First-principles data

Compound & Symmetry & Case & Functional & Remark & Workfunction [eV] & measured \\
\hline
monoclinic SnTiSe$_4$ & No. 10 & 2D sheet, 2L & LDA & - & 5.95 & - \\
orthorhombic NiPtZr$_2$ (010) surface & No. 38 & 6.7 Å thick & vdW-DF-cx & - & 3.15 & - \\
tetragonal NbP (niobium monophosphide) & No. 109 & (110) surface, 5.9 Å thick & LDA & - & 4.09 & - \\
orthorhombic AuZnGe$_2$ (100) surface & No. 31 & 8.0 Å thick & LDA & - & 4.83 & - \\
cubic PtAg$_3$ (111) surface & No. 221 & 4.6 Å thick & GGA-PBE & - & 4.88 & - \\
cubic AgNaO (110) surface & No. 216 & 10.1 Å thick & RPBE & - & 3.36 & - \\
orthorhombic Nb$_2$CN (100) surface & No. 44 & 4.5 Å thick & GGA-PBE & - & 3.90 & - \\
cubic ScMg$_3$ (111) surface & No. 221 & 5.2 Å thick & GGA-PBE & - & 3.03 & - \\
zinc-blende tantalum(IV) carbide (110) surface & - & 10.1 Å thick & LDA & - & 4.31 & TaC (Fm-3m): work function 3.93 eV (298 K) \\
β-cobalt monoaluminide (110) surface & - & 8.0 Å thick & GGA-PBE & - & 4.85 & - \\
orthorhombic ordered Hf$_{0.5}$ZrTi$_{0.5}$N (010) surface & No. 38 & 11.5 Å thick & GGA-PBE & - & 3.37 & - \\
trigonal NiCoFe (11$\bar{2}$0) surface & No. 156 & 6.2 Å thick & GGA-PBEsol & - & 4.44 & - \\
epsilon-Cu3Sn & Pmmn & (100) surface, 4.3 Å film & GGA-PBEsol & - & 4.59 & - \\
tetragonal NiPd$_2$IrGe$_2$ (001) surface & No. 115 & 19.1 Å thick & GGA-PBEsol & - & 4.79 & - \\
TiPI & P3m1 & sheet, 3 layers & LDA & doubtful & 3.84 & - \\
cubic PbAg (110) surface & No. 221 & 10.3 Å thick & r²SCAN & - & 4.05 & - \\
TiS2 & - & P substituting for S in a sheet, 1 in 24 & GGA-PBE & - & 6.16 & - \\
γ′-AlCu$_3$ (100) surface & - & 6.4 Å thick & GGA-PBE & - & 4.72 & - \\
Ta2NbP3 & P-62m & (10-10) surface, 19.7 Å film & r²SCAN & - & 4.28 & - \\
B82-Zr2Al & P63/mmc & (11-20) surface, 9.7 Å film & GGA-PBEsol & - & 4.14 & - \\
HfTiSi4 & C2/m & (001) surface, 21.7 Å film & r²SCAN & - & 4.28 & - \\
TiIrSi2 & Pmc21 & (010) surface, 14.0 Å film & GGA-PBE & - & 4.68 & - \\
Hf2TiC3 & Immm & (001) surface, 4.8 Å film & GGA-PBEsol & - & 3.57 & - \\
monoclinic Ni$_3$CoHf$_2$Si$_4$ (010) surface & No. 8 & 5.6 Å thick & r²SCAN & doubtful: the cell's symmetry or starting geometry may have kept it from a lower structure & 4.65 & - \\
orthorhombic Ni$_2$CoSi$_6$ (100) surface & No. 71 & 7.6 Å thick & LDA & - & 5.09 & - \\
FeSi-type RuGe (001) surface & - & 12.2 Å thick & GGA-PBE & - & 4.55 & - \\
AlPb & C2/m & (100) surface, 15.8 Å film & GGA-PBE & - & 3.88 & - \\
orthorhombic RhGe (rhodium monogermanide) & No. 62 & (100) surface, 8.6 Å thick & GGA-PBEsol & - & 4.68 & - \\
SnMo$_3$ & - & (0001)-oriented film, about 9 Å thick, with silicon in place of the outermost tin & GGA-PBEsol & - & 4.82 & - \\
orthorhombic NiZrGe$_2$ (100) surface & No. 31 & 7.9 Å thick & GGA-PBE & - & 4.07 & - \\
cubic ZnMn (110) surface & No. 221 & 10.4 Å thick & GGA-PBEsol & - & 4.75 & - \\
RhSi & - & (010) film, about 9 Å thick & GGA-PBEsol & - & 4.65 & - \\